{"formula": "Ga2AlBN4", "sg": "Cm", "xc": "DFT-HSE06", "calculated energy band gap [eV]": 3.11}